Simulation summary

An O atom (bonded to 2 In and 1 Zn; to 2 In and 2 Zn without the defect; 2.54 Å from the defect) at an O vacancy holding one H (charge +1; as H on metal; the missing O was bonded to 2 In and 2 Zn; nearest metals Zn at 1.8 Å, Zn at 2.3 Å, In at 2.5 Å, In at 2.6 Å and Zn at 2.8 Å) in amorphous In-Zn-O with In:Zn = 1:3 was studied in LAK on r2SCAN geometries (remark: such values missed their lab check; a learned potential made the glass), where its C_Q(¹⁷O) equals 4.32 MHz.
Within LAK on r2SCAN geometries, an O atom (bonded to 1 In, 1 Ga and 2 Zn at 1.87 to 2.24 Å) in a-InGaZnO<sub>4</sub> (cooling rate 3 K/ps) (defect-free, melt-quenched sample 2) (remark: such values missed their lab check; a learned potential made the glass) is found to have a C_Q(¹⁷O) of -2.87 MHz.
Within HSE06 on r2SCAN geometries, an O atom (bonded to 2 In, 1 Ga and 1 Zn; 3.73 Å from the defect) at an O vacancy (charge 0; the missing O was bonded to 4 In; nearest metals In at 1.7 Å, In at 1.9 Å, In at 2.4 Å, In at 2.7 Å and In at 3.5 Å) in amorphous In-Ga-Zn oxide (In:Ga:Zn = 4:1:1) (remark: such values missed their lab check; a learned potential made the glass) is found to have a C_Q(¹⁷O) of -1.46 MHz.
An O atom (bonded to 1 In, 1 Ga and 1 Zn; 3.71 Å from the defect) at interstitial H (charge -1; as a hydroxyl; nearest metals Ga at 2.4 Å, Ga at 2.5 Å, In at 2.6 Å, Zn at 3.0 Å and In at 3.1 Å) in amorphous 5:1:3 indium-gallium-zinc oxide was studied in DFT (r2SCAN) (remark: such values missed their lab check; a learned potential made the glass; it may ionize in a larger cell; metals trap two of the electrons, and in HSE06 such forms are almost never as stable as charge +1; includes a lasting rearrangement of the glass), where its C_Q(¹⁷O) equals 4.25 MHz and its η<sub>Q</sub> equals 0.39.